First-principles data

At the DFT-r2SCAN level, hexagonal MgGa2 (P6/mmm) shows an electronic density of states near the Fermi level (within about 0.2 eV) of 0.314 states/eV per atom, a direction-averaged Drude plasma frequency of 9.896 eV, an intraband plasma energy for polarisation parallel to the basal plane of 9.685 eV, a Drude plasma frequency for light polarized along c of 10.30 eV, a bulk resistivity × MFP, directional mean of 7.692 10⁻¹⁶ Ω m² and a basal-plane ρλ of 7.960 10⁻¹⁶ Ω m².